Calculated properties

1. SrThAs$_2$ [No. 227], temperature: 300, grain: 50: Boltzmann equation in PET-MAD, on a structure that the potential relaxed and DFT didn't relative coherence contribution to the lattice thermal conductivity at room temperature (BTE, machine-learned potential) 3.11 %, proportion of heat-carrying phonon scattering due to 4-phonon interactions at room temperature (Peierls-Boltzmann equation, machine-learning force field) 6.4 %, Λ$_{50}$ at room temperature (phonon BTE, MLIP) 36.9 nm, MLIP lattice thermal conductivity in the a direction at room temperature from the phonon BTE 3.59 W/m-K, MLIP-based phonon thermal conductivity in the b direction at room temperature from Boltzmann transport theory 3.59 W/m-K, κ$_L$,c(300 K) from MLIP + phonon BTE 3.59 W/m-K